Simulation summary

Cd2Zn3S3Se2(11-20) slab (space group R3m), 5.9 Å thick film; PBE; computed band gap Eg: 2.19 eV
MnP-type PtGe (space group Pnma); r²SCAN+rVV10; density of states within about 0.4 eV of the Fermi energy: 0.245 states/eV per atom
CuSn4(010) slab (space group Ccce), 18.1 Å thick film; PBEsol; density of states within about 0.2 eV of the Fermi energy: 0.514 states/eV per atom
SnGeSeTe(110) slab (space group P4mm), 11.8 Å thick film; PBE; E_vac − E_CBM: 3.70 eV
Mo2SSe2Te (space group P3m1), neutral molybdenum-on-selenium antisite (Mo_Se) (site 1 of 2), 24-site supercell, all Δμ = 0 relative to the elemental phases; LDA (remark: doubtful: it includes the strain energy of another functional's geometry); E_f: 4.85 eV
In2Al3P4As (space group Cm), hafnium-on-indium substitution (Hf_In), on 1 of 6 sublattice sites; PBEsol; unit-cell parameter a: 6.941 Å; b: 19.98 Å; unit-cell parameter c: 4.006 Å; mean dopant-site bond length (CN = 4): 2.522 Å; volumetric strain based on volume per atom: -0.147 %
Cd2HgSeTe2(11-20) slab (space group P3m1), 4.5 Å thick film; PBEsol; E_vac − E_VBM: 5.34 eV
MoReS4 (space group C2/m), sheet, layer count 1; PBE; work function: 4.48 eV
Sn2GeSiO8 (space group C2), neutral silicon-on-tin antisite (Si_Sn), 24-site supercell, all Δμ = 0 relative to the elemental phases; PBE+D3(BJ) (remark: doubtful: it includes the strain energy of another functional's geometry); E_f: -3.73 eV
Ag2CdHgAs2S6 (space group P1); r2SCAN; electron effective mass m*: 0.52 mₑ
chalcopyrite magnesium silicon nitride, neutral silicon monovacancy (V_Si), 32-atom supercell; MS2; total magnetic moment per cell: 4 μB; maximum spin magnetic moment on a single atom: 0.562 μB
zinc-blende HgSe (space group F-43m); AM05; computed band gap Eg: 0.00 eV [measured: band gap 0.0 eV (zero-gap material)]